Computed values

## Ga<sub>3</sub>BP<sub>4</sub> (R3m, #160), under uniaxial strain of +2% in the [0001] direction
DFT-PBEsol results
lowest optical phonon at the zone centre (negative if imaginary): 69.75 cm⁻¹

## yttrium aluminum nitride YAlN<sub>2</sub> (P3m1, #156)
DFT-PBEsol results
lowest optical phonon at the zone centre (negative if imaginary): 169.9 cm⁻¹
mean electronic relative permittivity: 6.255
mean lattice thermal conductivity at 300 K: 22.61 W/(m K)
lattice thermal conductivity across the c axis at 300 K: 24.16 W/(m K)
lattice thermal conductivity along the c axis at 300 K: 19.52 W/(m K)
mean lattice thermal conductivity at 300 K with a single isotope of each element: 22.62 W/(m K)

## Ba<sub>3</sub>B<sub>2</sub>Hf<sub>3</sub>O<sub>12</sub> (P-62m, #189)
r2SCAN+D3(BJ)-ATM results
mean electron mass: 0.72 electron masses

## indium gallium phosphide InGa<sub>5</sub>P<sub>6</sub> (Pmm2, #25)
DFT (r2SCAN) results
lowest optical phonon at the zone centre (negative if imaginary): 65.39 cm⁻¹
mean lattice thermal conductivity at 300 K: 47.27 W/(m K)
mean lattice thermal conductivity at 300 K with a single isotope of each element: 49.45 W/(m K)

## Ga<sub>2</sub>Al<sub>2</sub>P<sub>3</sub>As (P3m1, #156)
DFT-PBEsol results
remark: doubtful
mean electronic relative permittivity: 9.902
long-wavelength refractive index (mean over directions): 3.147

## Sr<sub>2</sub>Zn<sub>2</sub>BiSbF<sub>2</sub> (P4mm, #99)
PET-MAD-S 1.6 (machine-learned potential) results
remark: doubtful: the cell is unstable against strain in DFT
bulk modulus: 48 GPa

## MgGeN2 (I-42d), -3.6% biaxial strain in the (110) plane
DFT (r2SCAN) results
lattice constant a: 4.665 Å
lattice constant c: 8.268 Å
density: 4.623 g/cm³
mean distance to the nearest neighbour: 1.893 Å
shortest distance from Mg to its first shell of neighbours: 2.037 Å
longest distance from Mg to its first shell of neighbours: 2.071 Å
measured: unstrained MgGeN2 (Pna21): density = 4.41 g/cm³ (X-ray density, X-ray powder diffraction)

## cesium rubidium lithium telluride CsRbLi<sub>2</sub>Te<sub>2</sub> (P4mm, #99)
PBE0 results
volume: 34 Å³ per atom